| Compound | Space group | Functional | Remark | Mixing enthalpy with respect to P$\bar{3}$m1 Sr$_{2}$LaFe$_{3}$O$_{9}$ and P$\bar{3}$m1 Ca$_{2}$LaFe$_{3}$O$_{9}$ [meV/atom] |
|---|---|---|---|---|
| SrCaLaFe3O9 | P3m1 | BEEF-vdW | doubtful: the cell and its end members may not have kept one structure | 1.106 |